DFT results

When CoSi2(111) with Si–Co–Si trilayer termination and 3.6 Br atoms nm⁻² adsorbed on the initially clean surface (1.10 nm² cell) is calculated with r2SCAN+rVV10, the initial-state mean Bader charge of the surface cobalt atoms that go on to bond 1 added Br is -1.02 e, the final-state mean Bader charge of surface cobalt bonded to 1 added Br is -0.82 e, the mean Co–Si back-bond length before modification, for back bonds that stay intact, surface Co bonded to 1 of the added Br is 2.287 Å and the mean Co–Si back-bond length after modification, intact back bonds of surface Co bonded to 1 added Br is 2.317 Å.
We ran r2SCAN+rVV10 on initially bare In0.5Ga0.5As(110), after adsorbing 5.5 Cl per nm² (1.46 nm² cell) (remark: a rebuilt layer, which a real surface needn't reach; the alloy is an ordered stand-in) and found that its mean net Bader charge before modification, lifted surface In atoms bonded to 2 added Cl atoms is 0.74 e, its Bader charge after modification (mean), lifted surface In bonded to 2 added Cl is 1.17 e, its ⟨d(In–As)⟩ before modification (unbroken back bonds, lifted surface In bound to 2 added Cl) is 2.603 Å and its average length of the intact In–As back bonds after surface modification (lifted surface In bonded to 2 added Cl) is 2.679 Å.